{"compound": "LaAg5F8", "space_group": "I-4m2", "system": "holes", "method": "HSE06 + spin-orbit coupling", "remark": "The holes are so heavy that they may hop rather than move in bands, which the calculation assumes", "maximum power factor per unit relaxation time (PF/τ) at 300 K [×10¹⁰ W/(m K² s)]": 9.4, "maximum power factor per unit relaxation time (PF/τ) at 600 K [×10¹⁰ W/(m K² s)]": 8.8, "maximum power factor per unit relaxation time (PF/τ) at 900 K [×10¹⁰ W/(m K² s)]": 8.2}